Simulation summary

FeZnMg₃₀O₃₂ (space group P4/mmm, tetragonal) (at T = 600 K) was studied in r²SCAN+U, where its intragrain lattice thermal conductivity along a for a grain size of 100 nm equals 7.8 W/m·K, its intragrain lattice thermal conductivity along b for a grain size of 100 nm equals 7.8 W/m·K and its c-axis lattice thermal conductivity of a single 100 nm grain equals 8.2 W/m·K.
Within r²SCAN, Y₂Se₂S (space group Cmcm, orthorhombic) (at T = 600 K) is found to have an intragrain lattice thermal conductivity along a for a grain size of 100 nm of 1.5 W/m·K, an intragrain lattice thermal conductivity along b for a grain size of 100 nm of 1.0 W/m·K and a c-axis lattice thermal conductivity of a single 100 nm grain of 0.93 W/m·K.